DFT results

[DFT (r2SCAN)] GaP (space group F-43m), Cu on Ga's site at the Ga core of the 30° Shockley partial, Burgers vector 1/6⟨112⟩, line along ⟨110⟩, glide plane (111), core structure: glide set, with its core atoms paired along the line, one defect per 15.4 Å of line: distance from Cu to its nearest atom (in the bulk, charge -2) = 2.26 Å, Löwdin charge of Cu (in the bulk, charge -2) = 0.78 e
[DFT (r2SCAN)] GaAs (gallium arsenide) (space group F-43m, No. 216), Cu_Ga at the Ga core of the Frank partial bounding an intrinsic stacking fault, (111) stacking fault bounded by a 1/3⟨111⟩ partial running along ⟨110⟩, minimum-energy core found, linear defect density 1 per 16.0 Å: distance from Cu to its nearest atom (at the core, charge 0) = 2.34 Å, Löwdin charge of Cu (at the core, charge 0) = 0.75 e, distance of its best site from the core's centre (charge 0) = 0.4 Å, excess Voronoi volume of its best site in the clean core (charge 0) = 9.4 %